{"formula": "a free-standing (100) film of 6 cation layers cut from polar orthorhombic (Pca21) ZrO2", "case": "polar axis c, 1×2 cell, bare, doped with 2 Y for Zr and 1 O vacancy per 51 Å² cell, dopants in the outermost cation layer", "xc": "LDA on r2SCAN+rVV10 geometries", "remark": "the same calculation in r2SCAN+rVV10 missed its lab check; the doped film is only metastable; the doped film is only metastable with the dopants in the middle", "ΔE_seg of Y from the middle of the slab (favorable if < 0) [eV per Y]": -0.475}